According to r2SCAN ΔSCF on r2SCAN+rVV10 geometries, a surface Ge atom (bonded to 3 Ge, and to Zr of the adsorbate; 0.3 Å above the adsorbate-free surface's top heavy atom) beside the adsorbed product of the step Ge-H* + ZrCp(NMe2)3 → Ge-Zr(C5H5)(NMe2)2* + HNMe2 on dimerized Ge(100) (2×1) with a monolayer of H, one on each dimer atom (θ = 0.78 nm⁻²) (remark: its lab check passed, but had no case like this; a 3p hole stands in for the 3d one; the product may have lower forms) has a Ge 3d5/2 binding energy (referenced to the vacuum level of the adsorbate-free surface, calibrated to one measured line) of 33.25 eV, a XPS chemical shift of Ge 3d5/2 from the substrate component of -0.40 eV, a Ge 3d5/2 initial-state shift vs. the substrate line of -0.41 eV and a final-state component of the Ge 3d5/2 CLS (referenced to the substrate line) of 0.01 eV.